HfCaLi2O4 in I-4m2
functional: r2SCAN meta-GGA
cell volume per atom: 12 Å³/atom

IrTiLiO4 in Imma
functional: r2SCAN meta-GGA
formation energy per atom: -2.2 eV atom⁻¹

Rb2TeBr2F4 in I4/mmm
functional: r2SCAN+rVV10
formation energy per atom: -2.1 eV atom⁻¹

Gd2C3N6 in C2/m
functional: r2SCAN+rVV10
cell volume per atom: 13 Å³/atom

LuCsS2 in R-3m
functional: an optimally tuned hybrid with spin-orbit coupling
calculated E_g: 3.6 eV

MoVLu2O7 in Imma
functional: r2SCAN+U
mass per unit volume: 7.95 g/cm^3
energy above the convex hull of competing phases: 31 meV per atom
DOS at the Fermi level: 0.02 per eV per atom

HgTl2GeS4 in Pmn2_1
functional: HSE06 hybrid DFT
calculated smallest valence-to-conduction band separation at the same k-point: 2.30 eV

chalcopyrite-type NaPN2
functional: AFQMC on the volume (against r2SCAN)
ΔV/V (AFQMC − DFT): -0.5 %